Computed values

At the HSE06 hybrid DFT level, intermetallic AgLi2LaBi2 (P-3m1, trigonal) shows an E_f of -0.73 eV per atom. At the HSE06 hybrid DFT level, Al3Ag3Y3SrBa2 (Imm2, orthorhombic) (lattice parameters set to Ba2SrY3Ag3In3 values) shows a calculated bandgap energy of 0.00 eV.